- fourfold-coordinated vacancy adjacent to one Sr dopant in polar HfO2 at Δμ(O) = −4.5 eV: VASP (PBEsol, Makov-Payne) depth of the first electron 1.27 eV, correlation energy U 0.336 eV